Crystal; Symmetry; Theory; Result
orthorhombic Ga4PdRhSc2; #38; r2SCAN; "imaginary part of the dielectric constant due to interband transitions at 0.5 eV 55; imaginary part of the dielectric constant due to interband transitions at 0.75 eV 28; imaginary part of the dielectric constant due to interband transitions at 1 eV 21; imaginary part of the dielectric constant due to interband transitions at 1.25 eV 23; imaginary part of the dielectric constant due to interband transitions at 1.5 eV 23; imaginary part of the dielectric constant due to interband transitions at 2 eV 16"
VNi3Pd2; Cmmm; r2SCAN; "imaginary part of the dielectric constant due to interband transitions at 0.5 eV 88; imaginary part of the dielectric constant due to interband transitions at 0.75 eV 68; imaginary part of the dielectric constant due to interband transitions at 1 eV 75; imaginary part of the dielectric constant due to interband transitions at 1.25 eV 70; imaginary part of the dielectric constant due to interband transitions at 1.5 eV 58; imaginary part of the dielectric constant due to interband transitions at 2 eV 37"
orthorhombic PtPd3Si2; #26; r2SCAN; "imaginary part of the dielectric constant due to interband transitions at 3 eV 13; imaginary part of the dielectric constant due to interband transitions at 5 eV 7.7"
tetragonal PtIr2Nb3; #123; r2SCAN; "imaginary part of the dielectric constant due to interband transitions at 3 eV 22; imaginary part of the dielectric constant due to interband transitions at 5 eV 15"
hexagonal Ga2Pd3Ba; #191; r2SCAN; "imaginary part of the dielectric constant due to interband transitions at 3 eV 9.1; imaginary part of the dielectric constant due to interband transitions at 5 eV 5.5"
tetragonal InHfY2N; #123; r2SCAN; "imaginary part of the dielectric constant due to interband transitions at 0.5 eV 6.0; imaginary part of the dielectric constant due to interband transitions at 0.75 eV 4.1; imaginary part of the dielectric constant due to interband transitions at 1 eV 11; imaginary part of the dielectric constant due to interband transitions at 1.25 eV 17; imaginary part of the dielectric constant due to interband transitions at 1.5 eV 20; imaginary part of the dielectric constant due to interband transitions at 2 eV 22"
rhombohedral Al6Ga12Mo; #148; r2SCAN; "imaginary part of the dielectric constant due to interband transitions at 0.5 eV 143; imaginary part of the dielectric constant due to interband transitions at 0.75 eV 90; imaginary part of the dielectric constant due to interband transitions at 1 eV 66; imaginary part of the dielectric constant due to interband transitions at 1.25 eV 51; imaginary part of the dielectric constant due to interband transitions at 1.5 eV 52; imaginary part of the dielectric constant due to interband transitions at 2 eV 35"
CaCu6Ge2; P4/mmm; r2SCAN; "imaginary part of the dielectric constant due to interband transitions at 0.5 eV 41; imaginary part of the dielectric constant due to interband transitions at 0.75 eV 52; imaginary part of the dielectric constant due to interband transitions at 1 eV 37; imaginary part of the dielectric constant due to interband transitions at 1.25 eV 27; imaginary part of the dielectric constant due to interband transitions at 1.5 eV 17; imaginary part of the dielectric constant due to interband transitions at 2 eV 14"
rhombohedral InAu5Ba; #166; r2SCAN; "imaginary part of the dielectric constant due to interband transitions at 0.5 eV 79; imaginary part of the dielectric constant due to interband transitions at 0.75 eV 77; imaginary part of the dielectric constant due to interband transitions at 1 eV 57; imaginary part of the dielectric constant due to interband transitions at 1.25 eV 41; imaginary part of the dielectric constant due to interband transitions at 1.5 eV 27; imaginary part of the dielectric constant due to interband transitions at 2 eV 15"
ZrTi2NiIr2Al3; Amm2; r2SCAN; "imaginary part of the dielectric constant due to interband transitions at 0.5 eV 14; imaginary part of the dielectric constant due to interband transitions at 0.75 eV 23; imaginary part of the dielectric constant due to interband transitions at 1 eV 44; imaginary part of the dielectric constant due to interband transitions at 1.25 eV 48; imaginary part of the dielectric constant due to interband transitions at 1.5 eV 40; imaginary part of the dielectric constant due to interband transitions at 2 eV 25"
monoclinic Ni2BaSb2; #11; r2SCAN; "imaginary part of the dielectric constant due to interband transitions at 3 eV 9.3; imaginary part of the dielectric constant due to interband transitions at 5 eV 6.3"
orthorhombic InBa2O; #63; r²SCAN+rVV10; "imaginary part of the dielectric constant due to interband transitions at 0.5 eV 17; imaginary part of the dielectric constant due to interband transitions at 0.75 eV 9.4; imaginary part of the dielectric constant due to interband transitions at 1 eV 8.7; imaginary part of the dielectric constant due to interband transitions at 1.25 eV 11; imaginary part of the dielectric constant due to interband transitions at 1.5 eV 14; imaginary part of the dielectric constant due to interband transitions at 2 eV 16"
trigonal Bi2Se; #164; r²SCAN+rVV10; "imaginary part of the dielectric constant due to interband transitions at 3 eV 18; imaginary part of the dielectric constant due to interband transitions at 5 eV 3.7"
tetragonal Y4GeSiS2; #119; r2SCAN; "imaginary part of the dielectric constant due to interband transitions at 3 eV 8.8; imaginary part of the dielectric constant due to interband transitions at 5 eV 7.4"
cubic SnV6Sb; #200; r2SCAN; "imaginary part of the dielectric constant due to interband transitions at 3 eV 18; imaginary part of the dielectric constant due to interband transitions at 5 eV 6.3"
hexagonal RuSrO3; #194; r2SCAN; "imaginary part of the dielectric constant due to interband transitions at 0.5 eV 13; imaginary part of the dielectric constant due to interband transitions at 0.75 eV 11; imaginary part of the dielectric constant due to interband transitions at 1 eV 10; imaginary part of the dielectric constant due to interband transitions at 1.25 eV 7.1; imaginary part of the dielectric constant due to interband transitions at 1.5 eV 8.5; imaginary part of the dielectric constant due to interband transitions at 2 eV 2.0"
tetragonal AlPt4Pd4; #139; r2SCAN; "imaginary part of the dielectric constant due to interband transitions at 3 eV 11; imaginary part of the dielectric constant due to interband transitions at 5 eV 5.2"
tetragonal CoYLa2Sr; #123; r2SCAN; "imaginary part of the dielectric constant due to interband transitions at 0.5 eV 62; imaginary part of the dielectric constant due to interband transitions at 0.75 eV 42; imaginary part of the dielectric constant due to interband transitions at 1 eV 34; imaginary part of the dielectric constant due to interband transitions at 1.25 eV 25; imaginary part of the dielectric constant due to interband transitions at 1.5 eV 18; imaginary part of the dielectric constant due to interband transitions at 2 eV 17"
Rh2AuZn8; C2/m; r2SCAN; "imaginary part of the dielectric constant due to interband transitions at 3 eV 13; imaginary part of the dielectric constant due to interband transitions at 5 eV 8.2"
tetragonal Ag2Mg6La; #123; r2SCAN; "imaginary part of the dielectric constant due to interband transitions at 3 eV 4.9; imaginary part of the dielectric constant due to interband transitions at 5 eV 1.8"
T′-PdLa2O4; -; r2SCAN; "imaginary part of the dielectric constant due to interband transitions at 3 eV 0.96; imaginary part of the dielectric constant due to interband transitions at 5 eV 3.2"
V2MnCo3Ga2; Pn-3m; r2SCAN; "imaginary part of the dielectric constant due to interband transitions at 0.5 eV 38; imaginary part of the dielectric constant due to interband transitions at 0.75 eV 35; imaginary part of the dielectric constant due to interband transitions at 1 eV 27; imaginary part of the dielectric constant due to interband transitions at 1.25 eV 24; imaginary part of the dielectric constant due to interband transitions at 1.5 eV 20; imaginary part of the dielectric constant due to interband transitions at 2 eV 26"
hexagonal Sn3Zr5Ge; #193; r2SCAN; "imaginary part of the dielectric constant due to interband transitions at 0.5 eV 37; imaginary part of the dielectric constant due to interband transitions at 0.75 eV 28; imaginary part of the dielectric constant due to interband transitions at 1 eV 24; imaginary part of the dielectric constant due to interband transitions at 1.25 eV 19; imaginary part of the dielectric constant due to interband transitions at 1.5 eV 21; imaginary part of the dielectric constant due to interband transitions at 2 eV 22"
tetragonal Ga2ZnNi3; #123; r2SCAN; "imaginary part of the dielectric constant due to interband transitions at 3 eV 7.7; imaginary part of the dielectric constant due to interband transitions at 5 eV 8.5"
tetragonal Ga2CuPd; #123; r2SCAN; "imaginary part of the dielectric constant due to interband transitions at 0.5 eV 35; imaginary part of the dielectric constant due to interband transitions at 0.75 eV 35; imaginary part of the dielectric constant due to interband transitions at 1 eV 49; imaginary part of the dielectric constant due to interband transitions at 1.25 eV 35; imaginary part of the dielectric constant due to interband transitions at 1.5 eV 27; imaginary part of the dielectric constant due to interband transitions at 2 eV 18"
monoclinic BiY6As2S3; #12; r2SCAN; "imaginary part of the dielectric constant due to interband transitions at 3 eV 7.2; imaginary part of the dielectric constant due to interband transitions at 5 eV 7.4"
orthorhombic GaMg4Sr; #63; r2SCAN; "imaginary part of the dielectric constant due to interband transitions at 0.5 eV 61; imaginary part of the dielectric constant due to interband transitions at 0.75 eV 46; imaginary part of the dielectric constant due to interband transitions at 1 eV 40; imaginary part of the dielectric constant due to interband transitions at 1.25 eV 26; imaginary part of the dielectric constant due to interband transitions at 1.5 eV 23; imaginary part of the dielectric constant due to interband transitions at 2 eV 26"
orthorhombic Cu2GeTe2S; #44; r2SCAN; "imaginary part of the dielectric constant due to interband transitions at 3 eV 7.6; imaginary part of the dielectric constant due to interband transitions at 5 eV 7.7"
rhombohedral PdY8Te4Se3; #166; r²SCAN+rVV10; "imaginary part of the dielectric constant due to interband transitions at 0.5 eV 43; imaginary part of the dielectric constant due to interband transitions at 0.75 eV 38; imaginary part of the dielectric constant due to interband transitions at 1 eV 23; imaginary part of the dielectric constant due to interband transitions at 1.25 eV 12; imaginary part of the dielectric constant due to interband transitions at 1.5 eV 9.2; imaginary part of the dielectric constant due to interband transitions at 2 eV 6.1"
W2Co3Si; P63/mmc; r2SCAN; "imaginary part of the dielectric constant due to interband transitions at 3 eV 22; imaginary part of the dielectric constant due to interband transitions at 5 eV 10"
Mg3Ni4Ga; I4/mmm; r2SCAN; "imaginary part of the dielectric constant due to interband transitions at 0.5 eV 50; imaginary part of the dielectric constant due to interband transitions at 0.75 eV 28; imaginary part of the dielectric constant due to interband transitions at 1 eV 20; imaginary part of the dielectric constant due to interband transitions at 1.25 eV 17; imaginary part of the dielectric constant due to interband transitions at 1.5 eV 15; imaginary part of the dielectric constant due to interband transitions at 2 eV 11"
Sc4RhPd2In; R-3m; r2SCAN; "imaginary part of the dielectric constant due to interband transitions at 3 eV 8.4; imaginary part of the dielectric constant due to interband transitions at 5 eV 11"